DFT results

formula & space group & method & remark & result \\
\hline
In2BP2Sb & P3m1 & PET-OMat-S (machine-learned potential) & without LO-TO splitting & highest zone-center phonon 503 cm-1 \\
Cs2NbO3F & I4mm & DFT-PBEsol & - & hole mass (harmonic mean over directions) 1.663 m_e \\